DFT results

* In3NSb2 (I-4m2), (100) facet, 8.4 Å film: DFT-r2SCAN electron work function 4.40 eV
* MgHN (Ama2), (110) facet, 7.0 Å film: rev-vdW-DF2 electron affinity χ 2.73 eV
* ZrRuRhGa (F-43m), titanium-on-zirconium substitution, 1 in 8: DFT-HSE06 substitution energy E_sub -0.11 eV
* ordered CuIn0.5Al0.5Te2 (I-42m), (100) facet, 12.2 Å film: DFT-HSE06 electron affinity χ 3.59 eV